{"formula": "the gas-phase ligand exchange Ru(dmpd)2 + Al(CH3)3 → Ru(dmpd)(CH3) + Al(dmpd)(CH3)2", "case": "dmpd: 2,4-dimethylpentadienyl", "xc": "ωB97X-D3(BJ)", "r_Ru–C (new bond in product 1) [Å]": 2.05, "Ru-C Mayer BO (bond formed, product 1)": 0.91, "Hirshfeld charge q(Ru) in the first product [e]": 0.41, "r_Al–C (new bond in product 2) [Å]": 1.99, "Al-C Mayer BO (bond formed, product 2)": 1.44, "Hirshfeld atomic charge of Al in the second reaction product [e]": 0.46}
{"formula": "gaseous RuCp2", "xc": "PBE0-D3(BJ)", "r(Ru–C) between the central atom and the ligand [Å]": 2.172, "intrinsic atomic orbital charge of the central Ru atom [e]": 0.58, "net Bader charge on the Ru center [e]": 0.61}
{"formula": "transition state of the gas-phase protolysis Ru(EtCp)2 + HCl → Ru(EtCp)Cl + EtCpH", "case": "singlet path; EtCpH: 1-ethylcyclopentadiene", "xc": "ωB97X-D3(BJ)", "bond-breaking Ru···C distance [Å]": 2.17, "Mayer bond order for the Ru-C bond being cleaved": 2.07, "bond-breaking H···Cl distance [Å]": 2.12, "Mayer bond order for the H-Cl bond being cleaved": 0.17, "r(Ru–Cl) for the bond being formed [Å]": 3.29, "Mayer's bond order for the nascent ruthenium-chlorine bond": 0.21}
{"formula": "gas-phase ligand exchange Ru(MeCp)2 + AlH3 → RuH(MeCp) + AlH2(MeCp)", "xc": "ωB97X-D3(BJ)", "d(Ru-C) for the reacting bond of reactant 1 [Å]": 2.16, "Ru–C Mayer bond order in the first reactant (reacting bond)": 2.42, "Hirshfeld charge of Ru in the first reactant [e]": 0.30, "length of the reacting Al–H bond in the second reactant [Å]": 1.59, "MBO(Al–H) for the reacting bond in the second reactant": 0.95, "Al Hirshfeld charge (reactant 2) [e]": 0.49}
{"formula": "gas-phase reaction Ru(C2H5)Cp(CO)2 + Si(OH)(NH2)3 → Ru(OSi(NH2)3)Cp(CO)2 + C2H6", "case": "second reactant: a molecular model of a silanol on nitride; surface modeled: silicon nitride", "xc": "ωB97X-D3(BJ)", "d(Ru-C) for the reacting bond of reactant 1 [Å]": 2.13, "Ru–C Mayer bond order in the first reactant (reacting bond)": 0.91, "Hirshfeld charge of Ru in the first reactant [e]": 0.33, "length of the reacting H–O bond in the second reactant [Å]": 0.96, "MBO(H–O) for the reacting bond in the second reactant": 0.94}
{"formula": "product complex of the gas-phase reaction RuCp2 + SiH(OSiH3)3 → RuHCp + Si(OSiH3)3(cyclo[CHCHCHCHCH])", "case": "singlet; second reactant: a molecular model of a hydride; surface modeled: silica", "xc": "ωB97X-D3(BJ)", "Ru-C bond length (bond that breaks during the reaction) [Å]": 2.12, "Mayer bond order of the Ru–C bond broken in the reaction": 2.45, "Si-H bond length (bond that breaks during the reaction) [Å]": 2.47, "Mayer bond order of the Si–H bond broken in the reaction": 0.03, "Ru-H bond distance (bond that forms during the reaction) [Å]": 1.58, "Mayer bond order (MBO) of the Ru–H bond created during the reaction": 0.73}
{"formula": "gaseous RuMe3", "case": "name: trimethylruthenium", "xc": "ωB97X-D3(BJ)", "distance between the central Ru atom and a coordinating C atom [Å]": 1.993, "C–Ru–C interatomic angle [°]": 108}
{"formula": "product complex of the gas-phase reaction Ru(EtCp)2 + Si(NH2)4 → Ru(NHSi(NH2)3)(EtCp) + EtCpH", "case": "singlet; second reactant: a molecular model of an amino group; surface modeled: silicon nitride; EtCpH: 1-ethylcyclopentadiene", "xc": "ωB97X-D3(BJ)", "Ru-C bond length (bond that breaks during the reaction) [Å]": 2.16, "Mayer bond order of the Ru–C bond broken in the reaction": 1.38, "H-N bond length (bond that breaks during the reaction) [Å]": 2.38, "Mayer bond order of the H–N bond broken in the reaction": 0.02, "Ru-N bond distance (bond that forms during the reaction) [Å]": 2.12, "Mayer bond order (MBO) of the Ru–N bond created during the reaction": 0.55}
{"formula": "the transition state of the gas-phase reaction RuCp2 + SiH(OSiH3)3 → RuHCp + Si(OSiH3)3(cyclo[CHCHCHCHCH])", "case": "singlet path, step 1 of 2; second reactant: a molecular model of a hydride; surface modeled: silica", "xc": "ωB97X-D3(BJ)", "Ru-C bond length (bond that breaks during the reaction) [Å]": 2.15, "Mayer bond order of the Ru–C bond broken in the reaction": 1.65, "Si-H bond length (bond that breaks during the reaction) [Å]": 1.50, "Mayer bond order of the Si–H bond broken in the reaction": 0.75, "Ru-H bond distance (bond that forms during the reaction) [Å]": 1.91, "Mayer bond order (MBO) of the Ru–H bond created during the reaction": 0.21}
{"formula": "gas-phase ligand exchange Ru(C2H5)Cp(CO)2 + Al(CH3)3 → Ru(CH3)Cp(CO)2 + Al(C2H5)(CH3)2", "xc": "ωB97X-D3(BJ)", "r_Ru–C (new bond in product 1) [Å]": 2.12, "Ru-C Mayer BO (bond formed, product 1)": 0.94, "Hirshfeld charge q(Ru) in the first product [e]": 0.33, "r_Al–C (new bond in product 2) [Å]": 1.96, "Al-C Mayer BO (bond formed, product 2)": 1.01, "Hirshfeld atomic charge of Al in the second reaction product [e]": 0.58}
{"formula": "an intermediate of the gas-phase ligand exchange Ru(EtCp)2 + AlH3 → RuH(EtCp) + AlH2(EtCp)", "case": "singlet, with both the old and the new bonds", "xc": "ωB97X-D3(BJ)", "Ru-C bond length (bond that breaks during the reaction) [Å]": 2.28, "Mayer bond order of the Ru–C bond broken in the reaction": 0.95, "Al-H bond length (bond that breaks during the reaction) [Å]": 1.79, "Mayer bond order of the Al–H bond broken in the reaction": 0.46, "Ru-H bond distance (bond that forms during the reaction) [Å]": 1.67, "Mayer bond order (MBO) of the Ru–H bond created during the reaction": 0.47}